Calculated properties

[HSE] trigonal HfTa2Cr8Al in P3m1, zirconium incorporated on the tantalum sublattice (next to 12 Cr, 3 Hf and 1 Ta), 1 in every 6 substituted: density of states within about 0.4 eV of the Fermi level = 0.509 states/eV per atom
[optB88-vdW] tetragonal Sc3Pt2Au in P4/mmm: density of states within about 0.4 eV of the Fermi level = 0.692 states/eV per atom
[r²SCAN] tetragonal Zr2TaRh in P4/mmm, neutral rhodium-on-zirconium antisite defect, calculated in a cell of 32 atoms: density of states within about 0.4 eV of the Fermi level = 0.795 states/eV per atom
[HSE] tetragonal Mg2Sc2Cu in I4/mmm, neutral native magnesium interstitial, calculated in a cell of 25 atoms (remark: doubtful: the average over energy may be far from the value at the Fermi level itself, and can even change the other way): density of states within about 0.4 eV of the Fermi level = 0.534 states/eV per atom
[GGA-PBEsol] 4H-Ag in P63/mmc, Sc substituting for Ag (site 2 of 2), 1 in 36 (remark: doubtful: the k-mesh, or the interpolation on it, may be too coarse): density of states within about 0.4 eV of the Fermi level = 0.304 states/eV per atom
[WC] tetragonal RhNi2Zn3 in P4/mmm, cobalt incorporated on the nickel sublattice, 1 in every 8 substituted: density of states within about 0.4 eV of the Fermi level = 0.484 states/eV per atom
[OFR2] hexagonal Ta4B7P in P6/mmm, far configuration: density of states within about 0.4 eV of the Fermi level = 0.342 states/eV per atom
[r²SCAN] ScPtGa in P31m: density of states within about 0.4 eV of the Fermi level = 0.550 states/eV per atom
[GGA-PBEsol] InAl2 in P-3m1: density of states within about 0.4 eV of the Fermi level = 0.423 states/eV per atom
[HSE03] Mg3Pd3Ga2 in Cmcm: density of states within about 0.4 eV of the Fermi level = 0.307 states/eV per atom
[GGA-PBEsol] tetragonal FePt4Ni3 in P4mm, neutral nickel vacancy defect (next to 2 Fe, 6 Ni and 4 Pt), calculated in a cell of 32 atoms: density of states within about 0.4 eV of the Fermi level = 1.230 states/eV per atom, spin polarisation near the Fermi level = -31.91 %, net spin moment of the cell = 24.3 μB, largest spin moment on one atom = 3.128 μB
[GGA-PBEsol] monoclinic Si11C3 in Cm, tin incorporated on the silicon sublattice (site 7 of 11), 1 in every 33 substituted: density of states within about 0.4 eV of the Fermi level = 0.211 states/eV per atom
[r²SCAN] tetragonal MoCr4 in I4/m, neutral chromium vacancy defect, calculated in a cell of 25 atoms (remark: doubtful: the average over energy may be far from the value at the Fermi level itself, and can even change the other way): density of states within about 0.4 eV of the Fermi level = 0.734 states/eV per atom
[LDA] monoclinic AgSbSe3 in C2/m: density of states within about 0.4 eV of the Fermi level = 0.418 states/eV per atom
[HSE] triclinic LaRhAl11 in P-1, neutral aluminum vacancy defect (next to 12 Al, 1 La and 1 Rh), calculated in a cell of 26 atoms: density of states within about 0.4 eV of the Fermi level = 0.315 states/eV per atom
[vdW-DF-cx] tetragonal Rh2AgZn3 in P4/mmm: density of states within about 0.4 eV of the Fermi level = 0.305 states/eV per atom